With PBEsol, we obtain for BaZrO3 (structure type: defect pyrochlore) (at zero stress) (remark: not checked against measurements; the defect-pyrochlore cell's phonons weren't tested) an E − E_perovskite of 1437.7 meV per formula unit. Calculations on CaHfO3 with the ilmenite structure (at zero stress) with LDA (remark: not checked against measurements; the ilmenite-type cell's phonons weren't tested) yield an E − E_perovskite of 164.9 meV per formula unit. Calculations on KNbO3 (structure type: defect pyrochlore) (at zero stress) with PBEsol (remark: not checked against measurements; the defect-pyrochlore cell's phonons weren't tested) yield an E − E_perovskite of 263.5 meV per formula unit.